Simulation summary

Compound & Symmetry & Case & Functional & Remark & Result \\
\hline
ordered Sn₀.₂₅Ge₀.₇₅S₀.₅Se₀.₅ & R3m & -0.5% biaxial strain in the (0001) plane & DFT-r2SCAN & doubtful: it relaxed to a cell whose proportions differ from the given one's by over 8% & E_strained − E_unstrained 0.195 meV/atom; average in-plane stress (tensile positive) -0.253 GPa \\
ordered Ta₀.₅Nb₀.₅SiC₂ & P3m1 & -4.5% biaxial strain in the (10-10) plane, other dimensions held & DFT-r2SCAN & - & E_strained − E_unstrained 87.01 meV/atom; average in-plane stress (tensile positive) -27.66 GPa \\
LaFe₂C₂ & I4/mmm & +4.5% biaxial strain in the (001) plane, other dimensions held & MACE-MPA-0 (machine-learned potential) & - & E_strained − E_unstrained 47.01 meV/atom; average in-plane stress (tensile positive) 13.12 GPa \\
ordered Ba₀.₅Ca₀.₅F & R3̄m & +0.8% uniaxial strain along [11-20] & CAM-B3LYP & - & E_strained − E_unstrained 0.090 meV/atom; σ_uniaxial (tensile > 0) 0.396 GPa \\
Al5C3N & P63mc & -0.5% uniaxial strain along [11-20] & DFT-r2SCAN & - & E_strained − E_unstrained 0.275 meV/atom; σ_uniaxial (tensile > 0) -1.565 GPa \\
ordered In₀.₆Al₀.₄Sb₀.₄As₀.₆ & R3m & +2% uniaxial strain along [1-100] & DFT-PBEsol & - & E_strained − E_unstrained 1.972 meV/atom; σ_uniaxial (tensile > 0) 1.278 GPa \\
Rh₇Ga & Fm3̄m & +2.4% uniaxial strain along [001] & PET-MAD-S 1.6 (machine-learned potential) & - & E_strained − E_unstrained 5.497 meV/atom; σ_uniaxial (tensile > 0) 5.407 GPa \\
KGeO₆I & P312 & +2.4% uniaxial strain along [1-100], other dimensions held & MACE-MPA-0 (machine-learned potential) & - & E_strained − E_unstrained 4.538 meV/atom; σ_uniaxial (tensile > 0) 3.784 GPa \\
LiTlS & P3m1 & +1.12% shear strain between [0001] and [1-100] & r2SCAN+D4 & - & E_strained − E_unstrained 0.036 meV/atom; shear stress 0.045 GPa \\
ordered Ga₀.₂₅Al₀.₇₅As & P4̄3m & -3% biaxial strain in the (001) plane & DFT-r2SCAN & - & E_strained − E_unstrained 16.71 meV/atom; average in-plane stress (tensile positive) -4.026 GPa \\
Ru2IrNi2Al5 & P4mm & -1.5% uniaxial strain along [100] & PET-OMat-S (machine-learned potential) & - & E_strained − E_unstrained 1.933 meV/atom; σ_uniaxial (tensile > 0) -3.195 GPa \\
PoTeSe4 & P2/m & +5.4% shear strain between [100] and [010] & PET-MAD-S 1.6+D3(BJ) (machine-learned potential) & - & E_strained − E_unstrained 5.760 meV/atom; shear stress 1.210 GPa \\